Within ωB97M-V/C-PCM//B3LYP-D4, the aqueous cleavage of the Si-O bond of Si(OH)3-OPO(OH)2 (a cluster model of phosphosilicate glass) by F⁻ (microsolvated by 3 extra waters, 1 mol/L etchant, associative route) (remark: this method missed its lab check; the change with temperature is unreliable) is found to have a log10 k (Eyring, per bond, k in s⁻¹, 80 °C, 1 M etchant) of 8.5.
The reaction H* + H* → H2(g) (recombinative desorption) at the two atoms of one dimer (Si-H and Sn-H) on H-terminated Si(001)-(2×1) (2.36 nm² simulation cell) was studied in RPBE//r²SCAN+rVV10 (remark: r2SCAN+rVV10 missed its lab check on barriers; a higher saddle may lie on the way; the surface rearranged as it relaxed), where its activation energy equals 1.67 eV and its backward barrier from the adsorbed products equals 0.61 eV.